Computed values

r2SCAN+rVV10 gives hexafluoroacetylacetone (enol) adsorbed on hydroxylated monoclinic ZrO2(-111), with 4.5 bridging OH per nm² (molecular adsorption, coverage 0.75 nm⁻²) (remark: at best metastable, as a reacted form is lower in r2SCAN+rVV10; a bond of the surface opens) a shortest bond from adsorbate O to surface Zr of 2.15 angstrom and a shortest bond from adsorbate C to surface O of 1.47 angstrom.